Computed values

Task: estimate the r2SCAN, of the electrons alone, at long wavelengths result for PdP4S5 [P42/mnm].
Answer: refractive index anisotropy (Δn) 0.203 and refractive index 2.542

Q: What does r2SCAN+rVV10 give for RbInBr₂ [P4/mmm]?
A: The cell volume per atom is 37.4 Å³ per atom.